Computed values

orthorhombic ScPoBr (space group Pmmn), neutral Po on the Sc site (PoSc), 24-atom simulation cell; r2SCAN+D3(BJ) (remark: doubtful); total spin magnetic moment of the cell 0.333 μ_B; largest atomic spin magnetic moment 0.120 μ_B
gurimite (Ba₃V₂O₈), Te-on-vanadium substitution (Te_V), 12.5% Te substitution; SOGGA; total spin magnetic moment of the cell 1 μ_B; largest atomic spin magnetic moment 0.185 μ_B
orthorhombic LaAuS₂ (space group Pbcm), neutral Cu in an interstitial position (Cuᵢ), 32-atom simulation cell; MS1 (remark: doubtful); total spin magnetic moment of the cell 0.067 μ_B; largest atomic spin magnetic moment 0.003 μ_B
rhombohedral Sb₂Te₃ (space group R3̄m), Re-on-Sb substitution (ReSb), 1 of 14 replaced; r2SCAN+rVV10; total spin magnetic moment of the cell 1.926 μ_B; largest atomic spin magnetic moment 1.220 μ_B
rhombohedral Mg₂CoWO₆ (space group R3), neutral vacancy on the W sublattice (VW), 40-atom simulation cell; OFR2; total spin magnetic moment of the cell 12 μ_B; largest atomic spin magnetic moment 2.591 μ_B
α-B (space group R3̄m), substitutional Cr atom (CrB) (7-fold site), 1 of 48 replaced; DFT (r2SCAN); total spin magnetic moment of the cell 3 μ_B; largest atomic spin magnetic moment 2.685 μ_B
orthorhombic In₃AlN₄ (space group Pmn2₁), neutral vacancy on the In sublattice (VIn) (site 2 of 3), 32-atom simulation cell; r2SCAN+D4; total spin magnetic moment of the cell 3 μ_B; largest atomic spin magnetic moment 0.656 μ_B
orthorhombic CaF₂ (space group Pnma), Ce-on-Ca substitution (CeCa), 1 of 8 replaced; DFT-PBEsol; total spin magnetic moment of the cell 1.941 μ_B; largest atomic spin magnetic moment 1.359 μ_B
orthorhombic Sc₂InN₃ (space group Pmmm), neutral N interstitial (Nᵢ), 24-atom simulation cell; DFT (r2SCAN); total spin magnetic moment of the cell 1 μ_B; largest atomic spin magnetic moment 0.193 μ_B
4H-ZnS, Sb-on-S substitution (SbS) (site 2 of 2), 1 of 16 replaced; DFT (r2SCAN) (remark: doubtful: the moment doesn't fit the electron count, so bands are partly filled on this k-mesh); total spin magnetic moment of the cell 0.778 μ_B; largest atomic spin magnetic moment 0.207 μ_B
Co2AlGe (space group Fm-3m), neutral Al-on-Co antisite, 32-atom cell; hybrid DFT (HSE06) (remark: doubtful); total spin magnetic moment of the cell 13.24 μ_B
3C-AlN, Zr-on-Al substitution (ZrAl), 1 of 27 replaced; r2SCAN+rVV10 (remark: doubtful); total spin magnetic moment of the cell 0.333 μ_B; largest atomic spin magnetic moment 0.027 μ_B
tetragonal Ag₆GeSO₈ (space group I4₁/amd), W-on-Ag substitution (WAg) (5-fold site), 1 of 12 replaced; PBEsol0; total spin magnetic moment of the cell 1 μ_B; largest atomic spin magnetic moment 0.307 μ_B
Cs2CuAuCl6 (space group I4/mmm), O substituting for Cl (next to 1 Au), 1 in 18; r2SCAN+D3(BJ); total spin magnetic moment of the cell 1 μ_B; largest atomic spin magnetic moment 0.507 μ_B
ZrFe2Si (space group Fm-3m), neutral Zr vacancy, 32-atom cell; DFT (r2SCAN) (remark: doubtful: the moment doesn't fit the electron count, so bands are partly filled on this k-mesh); total spin magnetic moment of the cell 21.33 μ_B; largest atomic spin magnetic moment 2.469 μ_B
ZrF₄, neutral vacancy on the F sublattice (VF) in a sheet, 40-atom simulation cell; DFT-PBEsol; total spin magnetic moment of the cell 1 μ_B; largest atomic spin magnetic moment 0.103 μ_B
monoclinic HAlSO₅ (space group C2/c), neutral vacancy on the Al sublattice (VAl), 32-atom simulation cell; PBEsol+SOC; total spin magnetic moment of the cell 2.999 μ_B; largest atomic spin magnetic moment 0.557 μ_B; magnitude of the largest atomic orbital magnetic moment 0.002 μ_B
AsSeCl, neutral vacancy on the Cl sublattice (VCl) in a sheet, 36-atom simulation cell; DFT (r2SCAN) (remark: doubtful); total spin magnetic moment of the cell 1 μ_B
tetragonal MoSn₂O₆ (space group P4₂/mnm), S-on-O substitution (SO) (site 1 of 2), 1 of 24 replaced; r2SCAN+D3(BJ); total spin magnetic moment of the cell 8 μ_B; largest atomic spin magnetic moment 1.301 μ_B
rock-salt PbTe, Re-on-Pb substitution (RePb), 3.7% Re substitution; optB86b-vdW (remark: doubtful: the moment doesn't fit the electron count, so bands are partly filled on this k-mesh); total spin magnetic moment of the cell 1.838 μ_B; largest atomic spin magnetic moment 1.190 μ_B
Mg3BN3 (space group P4/mmm), Ni substituting for B, 1 in 4; optB86b-vdW+U (remark: doubtful: the moment doesn't fit the electron count, so bands are partly filled on this k-mesh); total spin magnetic moment of the cell 2.042 μ_B; largest atomic spin magnetic moment 1.231 μ_B
cubic AlB₃N₄ (space group P4̄3m), neutral vacancy on the Al sublattice (VAl), 64-atom simulation cell; DFT-PBEsol; total spin magnetic moment of the cell 3 μ_B; largest atomic spin magnetic moment 0.449 μ_B
BaSrBiAt (space group R3m), neutral Sr vacancy, 28-atom cell; DFT (r2SCAN); total spin magnetic moment of the cell 2 μ_B; largest atomic spin magnetic moment 0.360 μ_B
orthorhombic MgVO₃ (space group Cmcm), Pd-on-Mg substitution (Pd_Mg), 1 of 6 replaced; SOGGA; total spin magnetic moment of the cell 4 μ_B; largest atomic spin magnetic moment 0.878 μ_B
Mg2AgInSe4 (space group I-42m), Au substituting for Mg, 10% Au; PBEsol+D3 (remark: doubtful: the moment doesn't fit the electron count, so bands are partly filled on this k-mesh); total spin magnetic moment of the cell 0.892 μ_B; largest atomic spin magnetic moment 0.185 μ_B
monoclinic ScInN₂ (space group C2/c), neutral N interstitial (Nᵢ), 32-atom simulation cell; MS1; total spin magnetic moment of the cell 1 μ_B; largest atomic spin magnetic moment 0.250 μ_B
trigonal Rb₃NaW₂O₈ (space group P3̄m1), P-on-O substitution (PO) (2-fold site), 1 of 16 replaced; DFT-PBEsol; total spin magnetic moment of the cell 1 μ_B; largest atomic spin magnetic moment 0.409 μ_B
triclinic Cd₃Zn₃S₄Se₂ (space group P1), neutral vacancy on the Cd sublattice (VCd) (next to 2 S and 2 Se), 36-atom simulation cell; r2SCAN+rVV10 (remark: doubtful: the moment doesn't fit the electron count, so bands are partly filled on this k-mesh); total spin magnetic moment of the cell 1.869 μ_B; largest atomic spin magnetic moment 0.365 μ_B
monoclinic Gd₂GeO₅ (space group P2₁/c), Ta-on-Ge substitution (TaGe), 1 of 4 replaced; N12-SX (remark: doubtful); total spin magnetic moment of the cell 55.5 μ_B; largest atomic spin magnetic moment 6.838 μ_B
gamma′-Ni₃Al (space group Pm3̄m), Pb-on-Ni substitution (PbNi), 8.33% Pb substitution; DFT-PBEsol; total spin magnetic moment of the cell 0.000 μ_B; largest atomic spin magnetic moment 0.000 μ_B
24R-SiC (space group R3m), Pd-on-Si substitution (PdSi) (site 6 of 8), 12.5% Pd substitution; HSE12 (remark: doubtful); total spin magnetic moment of the cell 0.080 μ_B
monoclinic BiSBr (space group P2₁/m), neutral vacancy on the Bi sublattice (VBi), 24-atom simulation cell; DFT (LDA); total spin magnetic moment of the cell 0.960 μ_B; largest atomic spin magnetic moment 0.201 μ_B